Calculated properties

compound  system  functional  r²SCAN bandgap before the G₀W₀ correction [eV]
pyrophanite (manganese titanate)  start: r²SCAN  DFT (r²SCAN)  2.06